Calculated properties

formula & case & theory & remark & binding energy offset of the aluminum 2p3/2 photoemission peak from the substrate's own peak [eV] \\
\hline
fluorinated α-Al2O3(0001), with 5.1 terminal F and 5.1 bridging F per nm² & surface Al atom (bonded to 2 F and 2 O; 1.6 Å below the surface's top heavy atom; one of 7 alike) & HSE06 ΔSCF on r2SCAN+rVV10 geometries & its lab check passed, but had no case like this & 0.15 \\